First-principles data

MgLu$_{2}$SiO$_{6}$ [R$\bar{3}$, no. 148] | DFT-r2SCAN | electron band mass 0.43 mₑ
PbCoF$_{4}$ [C2/m, no. 12] | optPBE-vdW | electron band mass 5.01 mₑ
BaMgAg2Ta2O8 [P-3] | DFT-PBEsol | electron band mass 0.52 mₑ
Hf2Sn3S4Se6 [P3m1], -0.75% biaxial strain in the (0001) plane | rev-vdW-DF2 (remark: doubtful: the gap is so narrow that the bands may be inverted) | electron band mass 0.46 mₑ
TiNBr [R$\bar{3}$m, no. 166], under biaxial strain of +1.5% in the (0001) plane | rev-vdW-DF2 | electron band mass 1.40 mₑ
SrO [P6$_{3}$/mmc, no. 194], under biaxial strain of +2% in the (11$\bar{2}$0) plane | DFT (LDA) (remark: doubtful) | electron band mass 0.69 mₑ; vs lab value: unstrained SrO (Fm-3m): electron mass 0.77 m_e (polaron, Hall mobility)
BaSbAsO6 [P-31m] | DFT (LDA) | electron band mass 0.53 mₑ
SbGaF6 [R-3] | DFT-r2SCAN (remark: doubtful) | electron band mass 0.70 mₑ
Na$_{2}$GaI$_{3}$ [C2/c, no. 15] | DFT-r2SCAN (remark: doubtful) | electron band mass 0.52 mₑ
TaNb2VO10 [Cm], at 8 GPa | MS2 | electron band mass 0.66 mₑ
Ge3SeTe2 [P3m1] | DFT-r2SCAN | electron band mass 0.21 mₑ
ZrGeO$_{4}$ [P2$_{1}$/c, no. 14] | SCAN (remark: doubtful: the result may have an error that comes from the set-up or the analysis) | electron band mass 0.78 mₑ
Rb5AgAs2 [R-3m] | WC | electron band mass 0.17 mₑ
theta-Al$_{2}$O$_{3}$, applied [100]–[010] shear of +2.25% | DFT-r2SCAN (remark: doubtful: the differences between the cells may be largely numerical noise or rounding) | electron band mass 0.39 mₑ
Cs2NaYbCl6 [Fm-3m], +2.4% biaxial strain in the (001) plane, other dimensions held | DFT-HSE06 | electron band mass 0.39 mₑ
BaPb$_{3}$S$_{4}$ [Cmmm, no. 65] | DFT-r2SCAN (remark: doubtful) | electron band mass 0.20 mₑ